Calculated properties

crystal  symmetry  theory  result
La5GdN6  P1, no. 1  r2SCAN  other spins edge below the valence band top 0.02 eV; other spins edge above the conduction band bottom 0.02 eV
C6H8NO3P  P2_1, no. 4  HSE06  calculated band gap 5.08 eV